Calculations on an O atom (bonded to 2 In and 2 Zn; 3.13 Å from the defect) at an O vacancy with one H 2.9 Å away (charge -1; as H on metal; the missing O was bonded to 4 Zn; the metals nearest to the vacant site are Zn at 1.5 Å, Zn at 1.6 Å, Zn at 1.8 Å, Zn at 2.3 Å and Zn at 3.2 Å) in amorphous In-Zn-O with In:Zn = 1:2 with HSE06 on r2SCAN geometries (remark: such values missed their lab check; a learned potential made the glass; it may ionize in a larger cell; metals trap two of the electrons, and in HSE06 such forms are almost never as stable as charge +1) yield a nuclear quadrupole coupling constant C_Q of ¹⁷O of -1.62 MHz.
Calculations on HCl* + O* → OH* + Cl* on RuAl (110), mixed Al–Ru terminated surface with RPBE//rev-vdW-DF2 (remark: not checked against measurements) yield a reaction energy E_rxn, non-interacting separate adsorbates of -0.94 eV.
Calculations on V_P–Zn_Ga in 3C-gallium(III) phosphide (charge +1, spin 1/2, about C3v symmetry, nucleus: Ga with 4 P at 2.36 to 2.39 Å, 3.7 Å from the atom with the most spin, mean of 3 alike) with HSE06 (remark: this charge is never the stable one) yield a Voronoi atomic spin population ρ of 0.008 electrons, a s-orbital spin population in the atom's PAW sphere of 0.002 electrons, a p-projected spin magnetization within the atom's PAW sphere of 0.004 electrons and a d-projected spin magnetization within the atom's PAW sphere of 0.002 electrons.
Calculations on substitutional Mg on an Ga site near the amorphous Al₂O₃/amorphous InGaZnO₄ interface (site in the amorphous InGaZnO₄ film, 0.2 Å off interface 2, CN = 5 (O)) with HSE06 (remark: one site in one model; involves a charge at which the stack's own anions bond to each other; this method missed its lab check) yield a U_eff = E(q+1) + E(q−1) − 2E(q) at q = 0 of -0.27 eV.
Calculations on HI on Rh(111) in the presence of preadsorbed EtCp (1.9 ligands/nm²) (lateral cell area: 1.57 nm²) with rev-vdW-DF2 yield a d(I_ads–Rh_surf), shortest of 2.66 Å and an I-H bond length of the adsorbed species of 1.70 Å.
Calculations on V_Co–Ga_Co in hcp cobalt (ground-state configuration along the migration path) with PBEsol (remark: a rival form or path lies close; the same calculation in RPBE missed its lab check) yield a relaxation volume of -1.3 Å^3.
With HSE06 on r2SCAN geometries, we obtain for an O atom (bonded to 2 In and 2 Zn; 3.88 Å from the defect) at interstitial H (charge -1; as a hydroxyl; nearest metals Ga at 2.3 Å, In at 2.7 Å, Zn at 2.7 Å, In at 2.9 Å and In at 3.0 Å) in non-crystalline In–Ga–Zn oxide with [In]:[Ga]:[Zn] = 2:1:3 (remark: such values missed their lab check; a learned potential made the glass; the structure isn't a minimum in HSE06; it may ionize in a larger cell; metals trap two of the electrons, and in HSE06 such forms are almost never as stable as charge +1; the sign means little, as η is near 1) a nuclear quadrupole coupling constant C_Q of ¹⁷O of 2.16 MHz.
With ωB97M-V/SMD//B3LYP-D4, we obtain for Ge–Ge bond breaking in Ge(GeH₃)₃–GeH₃ by hydrolysis under acid (H₃O⁺) in aqueous medium, a molecular model of germanium (microsolvated by 3 additional H2O, c(etchant) = 1 mol/L, direct path without an adduct) (remark: this method missed its lab check) an E_el(reactant complex) − E_el(separated reactants) of -31.2 kJ/mol, an electronic energy of the transition state relative to the separated reactants (Ge-O forms, Ge-Ge breaks and 2 H transfers) of 142.0 kJ/mol and an E_el(product complex) − E_el(separated reactants) of -4.3 kJ/mol.